Simulation summary

| Crystal | Symmetry | System | Theory | Remark | Result |
|---|---|---|---|---|---|
| ordered Hf0.8Zr0.2S1.6Te0.4 | - | two-dimensional crystal | HSEsol+SOC | - | calculated maximum gap around the Fermi energy 0.626 eV; calculated occupied-unoccupied gap 0.626 eV |
| LaPtAuAl2(100) | P4/nmm, tetragonal | slab thickness = 8.7 Å | r2SCAN+SOC | - | E_vac − EF 3.91 eV |
| KAgCdS2 | P2/c | neutral Ag-on-Cd antisite, 30-atom cell | PBEsol | - | total magnetic moment per cell 0.990 μ_B; largest local spin magnetic moment μ_spin 0.184 μ_B |
| Na2CuF4(010) | P21/c, monoclinic | slab thickness = 13.8 Å | LDA | - | largest local spin magnetic moment μ_spin 0.658 μ_B |
| TiNbVIr | - | (110) film, about 13 Å thick, with Pt for the outermost Ir | PBEsol | - | average nearest-neighbor distance 2.602 angstrom; vertical distance between the top and bottom atoms 11.00 angstrom; substituent–host NN distance in the slab 2.635 angstrom |
| Fe4Ir(110) | I4/m, tetragonal | slab thickness = 13.7 Å | r2SCAN | - | net spin moment 2.46 μB/atom |
| Ir2NiO6 | P42/mnm, tetragonal | - | HSE12s | - | average DOS within approximately ±0.4 eV of the Fermi level 0.212 states/eV per atom; near-EF spin polarization 60.35 %; largest local spin magnetic moment μ_spin 1.748 μ_B |
| Ru2Co2NiAl5 | - | (11-20) thin film, ~8 Å thick, indexed on the ordered crystal's axes, outermost Al replaced by Ga | r2SCAN | - | average DOS within approximately ±0.2 eV of the Fermi level 0.586 states/eV per atom |
| LaN2(110) | Fm-3m, cubic | slab thickness = 4.1 Å | HSE06 | - | calculated band gap Eg 0.00 eV |
| alpha-V2O5 | Pmmn | Li substituting for V, 1 in 8 | PBEsol | - | total magnetic moment per cell 2 μ_B; largest local spin magnetic moment μ_spin 0.680 μ_B |
| ScPt2Zn | I4/mmm, tetragonal | neutral Zn antisite on the Sc site, simulation box of 32 atoms | r2SCAN+SOC | - | average DOS within approximately ±0.4 eV of the Fermi level 0.291 states/eV per atom |
| BiF2Cl(001) | Cmcm, orthorhombic | slab thickness = 14.3 Å | PBEsol | - | surface energy per unit area 0.29 J/m^2 |
| ordered Hf0.5Zr2.5In4 | Cmmm, orthorhombic | - | r2SCAN | - | ρ 7.766 g/cm³; average nearest-neighbor distance 3.028 angstrom; lattice parameter along the a axis 14.37 angstrom; cell parameter along the b axis 14.50 angstrom; c-axis lattice parameter 3.188 angstrom; average distance from Hf to its 10 nearest neighbors 3.147 angstrom |
| Bi3InS6 | Cmc21, orthorhombic | neutral Bi antisite on the In site, 40-site supercell, all Δμ = 0 relative to the elemental phases | r2SCAN+SOC | - | formation energy E_f 1.67 eV |
| SrLaAgSTe2 | Cmcm, orthorhombic | - | WC | doubtful: it includes the strain energy of another functional's geometry | enthalpy of formation -1.45 eV per atom |
| YbCr2Si2 | I4/mmm, tetragonal | Lu on the Yb site, 1/5 substitution | r2SCAN | doubtful: it relaxed to a cell whose proportions differ from the given one's by over 8%; 4f moments left out | average DOS within approximately ±0.4 eV of the Fermi level 0.435 states/eV per atom; near-EF spin polarization -3.58 %; total magnetic moment per cell 31.01 μ_B; largest local spin magnetic moment μ_spin 3.271 μ_B |
| Hf5AlPb2(101) | I4/mcm, tetragonal | slab thickness = 7.4 Å | PBEsol | - | surface energy per unit area 1.72 J/m^2 |
| Ag4CuZn5(110) | P4/mmm, tetragonal | slab thickness = 4.2 Å | r2SCAN | doubtful | average DOS within approximately ±0.2 eV of the Fermi level 0.290 states/eV per atom |
| IrCuIn4 | Fmmm, orthorhombic | Ni on the Cu site, 1/4 substitution | PET-OMat-S (machine-learned potential) | - | energy of substitution -0.19 eV |
| wadsleyite (Mg2SiO4) | - | C on the Si site, 1/8 substitution | HSE06 | - | energy of substitution 6.28 eV |
| TaMo3S7Se | P3m1, trigonal | Cl on the Se site, 1/4 substitution | HSE06+D3(BJ) | doubtful: the cell isn't fully relaxed | average DOS within approximately ±0.4 eV of the Fermi level 0.215 states/eV per atom |
| V4Rh5(110) | I4/mmm, tetragonal | slab thickness = 11.3 Å | LDA | - | average DOS within approximately ±0.2 eV of the Fermi level 1.256 states/eV per atom; near-EF spin polarization 29.60 %; largest local spin magnetic moment μ_spin 1.391 μ_B |
| Ga7AlTe3Se5 | P3m1 | - | DD-r2SCANH | - | calculated maximum gap around the Fermi energy 1.609 eV; calculated occupied-unoccupied gap 1.609 eV |
| Y3SbO7 | Cmcm, orthorhombic | - | RS-DDH | - | calculated maximum gap around the Fermi energy 5.644 eV; calculated occupied-unoccupied gap 5.644 eV |